Simulation summary

When Co2Ni3 in I4/mmm is calculated with GGA-PBEsol (remark: doubtful: it relaxed to a cell whose proportions differ from the given one's by over 8%), the net magnetic moment is 1.04 μB per atom.

We ran r²SCAN+rVV10 on the (010) surface of PtNiCu3 in Imm2 (3.5 Å film) and found that its net magnetic moment is 0.17 μB per atom.

We ran r²SCAN+D3(BJ) on the (0 1 0) surface plane of CuGeO3 in P21/c (film thickness 10.1 Å) and found that its net magnetic moment is 0.20 μB per atom.

When a (110)-oriented film of TiTaMnIr (thickness t ≈ 9 Å) is calculated with r²SCAN (remark: doubtful), the net magnetic moment is 0.16 μB per atom.

We ran r²SCAN on Cr4Fe5 in I4/mmm (remark: doubtful: the run may have ended in a false, metastable or unconverged electronic or spin state) and found that its net magnetic moment is 1.22 μB per atom.

We ran GGA-PBEsol on the (1 0 1) surface plane of Fe6Co2N in I4/mmm (film thickness 4.1 Å) and found that its net magnetic moment is 2.00 μB per atom.

When the (10-10) surface plane of CoAg2Cu3 in P-3m1 (film thickness 6.9 Å) is calculated with HSE (remark: doubtful: the cells may be in different spin or electronic states, so their differences needn't come from the stated change), the net magnetic moment is 0.32 μB per atom.

We ran GGA-PBEsol on Ni2Ru2Co4Si3Ge in Pm and found that its net magnetic moment is 0.12 μB per atom.